Calculated properties

| Compound | Space group | System | Functional | Remark | Result |
|---|---|---|---|---|---|
| bare Mo(110) surface | - | ordered monolayer of the phosphonic acid C18H39O3P (R-PO(OH)2 → RPO3* + H2, R = octadecyl), 3.58 molecules/nm², 1 per cell | optB88-vdW on rev-vdW-DF2 geometries | not checked against measurements | ΔE_rxn per molecule (vs uncoated surface + gas, negative if favourable) -5.51 eV |
| gaseous GeH3I | - | name: iodogermane | binary-encounter-Bethe (BEB) theory on Hartree-Fock orbitals with an ωB97M-V threshold | not checked against measurements | k_ion (Maxwellian electrons, kBT = 2 eV) 5.6e-16 m³/s; k_ion (Maxwellian electrons, kBT = 3 eV) 3.9e-15 m³/s; k_ion (Maxwellian electrons, kBT = 5 eV) 2.1e-14 m³/s; k_ion (Maxwellian electrons, kBT = 10 eV) 9.2e-14 m³/s |
| cyclic CH(O)CHCHCHCH adsorbed on the Ru(10-11) surface | - | - | rev-vdW-DF2 | this method missed its lab check | reaction energy to form it from the gases H2O, CH4 and H2 3.81 eV |
| Cl on the Si site at the (011) twin boundary in MnP-type NiSi | - | GB solute coverage = 1.51 atoms nm⁻² | DFT-PBEsol | not checked against measurements | minimum E_seg with respect to an equivalent bulk NiSi site (negative if bound) -0.35 eV |
| wurtzite Al0.67Sc0.33N alloyed with Ca and Hf at 2.08% and 2.08% of the cation sites, respectively | - | zero stress, one Al30Sc16HfCaN48 special quasirandom structure (SQS), single-domain | hybrid DFT (HSE06) | not checked against measurements | second-order elastic constant C11 303 GPa; second-order elastic constant C12 148 GPa; second-order elastic constant C13 133 GPa; second-order elastic constant C33 198 GPa; second-order elastic constant C44 103 GPa |
| a-InGaZnO4 at a low density of 5.53 g/cm³ | - | O atom (bonded to 1 In, 1 Ga and 2 Zn; 3.38 Å from the defect) at an O vacancy holding two H (charge 0; as two H on metals; the missing O was bonded to 2 In, 1 Ga and 1 Zn; nearest metals Ga at 1.7 Å, Zn at 2.1 Å, In at 2.5 Å, In at 2.8 Å and Ga at 2.9 Å) | LAK on r2SCAN geometries | such values missed their lab check; a learned potential made the glass | ¹⁷O quadrupole coupling constant (C_Q) 3.56 MHz |
| gas-phase dissociative ionization e⁻ + Ta(OMe) → Ta + OCH3⁺ (rearranged) + 2 e⁻ | - | - | ωB97M-V//ωB97X-D3(BJ) | not checked against measurements; includes a large, rough spin-orbit shift; an atom's spin-orbit lowering may be too small | 0 K thermochemical threshold energy 11.39 eV |
| F at the Σ5 (001) twist grain boundary in fcc Rh | - | 1.38 solute atoms per nm² | RPBE | the same calculation in r2SCAN missed its lab check | min. E_seg, E(most stable segregation site) − E(most stable site in bulk Rh) -1.26 eV |
| cubic Si | Fd-3m, No. 227 | lithium interstitial at an intrinsic-type stacking fault with (111) fault plane, q = +1 | HSE06 on r2SCAN geometries (VASP) | not checked against measurements | ΔE_seg, most favourable site in the fault, negative values favouring segregation -0.129 eV |
| HfO2 (amorphous, 6.7 surface OH per nm²) | - | C atom (bonded to 3 H and C) of intact adsorbed EtI, 0.84 nm⁻² coverage | HSE06 ΔSCF on r2SCAN+rVV10 geometries | not checked against measurements; one small patch, and a learned potential made the glass | core-level C 1s binding-energy shift (relative to C bonded to 3 H and C in gaseous EtI) -1.18 eV |
| V_O+H+F near the interface of amorphous Al2O3 on amorphous InGaZnO4 | - | at a depth of 1.2 Å in amorphous Al2O3 from interface 1 | HISS | one site in one model; includes a wider rearrangement of the stack; a lower structure may be missing; not checked against measurements | binding energy (positive if bound) relative to a free H atom and a free F atom (charge +2 before and after) 7.13 eV; binding energy (positive if bound) relative to a free H atom and a free F atom (Fermi level at the VBM of amorphous InGaZnO4) 7.13 eV; binding energy (positive if bound) relative to a free H atom and a free F atom (Fermi level at mid-gap of amorphous InGaZnO4) 7.13 eV; binding energy (positive if bound) relative to a free H atom and a free F atom (Fermi level at the CBM of amorphous InGaZnO4) 7.13 eV |
| cubic TiN | Fm-3m, No. 225 | freestanding 0.42 nm (100) film, 2 ML thick | RPBE on rescaled r2SCAN geometries | this method missed its lab check on elements' work functions | workfunction ϕ 2.46 eV |